Computed values

Rh2Si (Pnma), silicon interstitial / RPBE (remark: the same calculation in r2SCAN missed its lab check on diffusion in compounds) / activation energy of diffusion, formation plus migration (along c, stoichiometric crystal at 300 °C): 4.61 eV
Si vacancy on Ni/Si-terminated fluorite NiSi2(110), bulk-truncated surface / RPBE (remark: the same calculation in r2SCAN missed its lab check on pure metals' adatoms; which defect holds an off-stoichiometry is unsure; this ideal face wouldn't be stable in equilibrium) / activation energy of diffusion, formation plus migration (along [-110], stoichiometric crystal at 300 °C): 1.81 eV / activation energy of diffusion, formation plus migration (across [-110], stoichiometric crystal at 300 °C): 1.99 eV
HfSi2 (Cmcm), Si vacancy / DFT (PBEsol) (remark: the same calculation in r2SCAN missed its lab check on diffusion in compounds) / activation energy of diffusion, formation plus migration (along c, stoichiometric crystal at 300 °C): 1.17 eV
vacant Si site on the Si-terminated (011) facet of IrSi (structure type MnP), unreconstructed, termination with the lowest surface energy / RPBE (remark: the same calculation in r2SCAN missed its lab check on pure metals' adatoms; the perfect crystal would probably distort at 0 K; a lower path may exist; the crystal distorts easily, so it may depend on the cell; may not be converged with the cell's size) / activation energy of diffusion, formation plus migration (along [100], stoichiometric crystal at 300 °C): 3.35 eV
Pd2Si (P-62m), Si on Pd's site paired with one Pd vacancy / r2SCAN meta-GGA (remark: this method missed its lab check on diffusion in compounds; its lowest form is 2 × Pd vacancy plus Si interstitial; a lower path may exist; may not be converged with the cell's size; may depend on the cell's size; the crystal distorts easily, so it may depend on the cell) / activation energy of diffusion, formation plus migration (along c, stoichiometric crystal at 300 °C): 3.73 eV
the Ca vacancy on Ca/Si-terminated CrB-type CaSi(001), ideal cut / RPBE (remark: the same calculation in r2SCAN missed its lab check on pure metals' adatoms; its lowest form is Si vacancy plus Si on Ca's site; may not be converged with the cell's size; this ideal face wouldn't be stable in equilibrium) / activation energy of diffusion, formation plus migration (along [100], stoichiometric crystal at 300 °C): 2.37 eV